crystal & symmetry & system & theory & result \\
\hline
HfGeSi2O8 & C2 & neutral O vacancy (2-fold site), 24-atom cell & PBEsol & max. displacement of host atoms 0.325 Å \\
C40 tantalum disilicide & - & (0001) facet, film 4.4 angstroms in thickness & PBE & surface energy σ 2.1 J m-2 \\